| Formula | Space group | Method | Electronic mean free path ℓ at T = 300 K [nm] |
|---|---|---|---|
| SnRh2Lu | #139 | phonons alone in PBEsol, at 300 K | 13.4 |
| Ag2TcSc2 | #139 | phonons alone in PBEsol, at 300 K | 6.2 |
| trigonal BaSi2 | - | phonons alone in PBEsol, at 300 K | 8.3 |
| Pd5CdP | P4/mmm | phonons alone in PBEsol, at 300 K | 15.6 |
| AuCuPt2 | #166 | phonons alone in PBEsol, at 300 K | 24.9 |
| rock-salt LuS | #225 | phonons alone in PBEsol, at 300 K | 4.8 |
| Y2CCl | #166 | phonons alone in r2SCAN, at 300 K | 5.7 |
| NbBC | #63 | phonons alone in PBEsol, at 300 K | 7.9 |
| Ti2ZnB2 | Cmmm | phonons alone in PBEsol, at 300 K | 13.2 |
| Be2Pt2YC | #139 | phonons alone in PBEsol, at 300 K | 16.4 |
| LaLiSb2 | #129 | phonons alone in PBEsol, at 300 K | 8.5 |
| Tl2YbCa2H2 | #139 | phonons alone in PBEsol, at 300 K | 9.8 |
| IrMoTi2 | #225 | phonons alone in r2SCAN, at 300 K | 5.1 |
| PbCdPd6 | #225 | phonons alone in PBEsol, at 300 K | 8.2 |
| HfCuSi2 | P4/nmm | phonons alone in PBEsol, at 300 K | 8.5 |
| PdLi2F | #166 | phonons alone in PBEsol, at 300 K | 28.8 |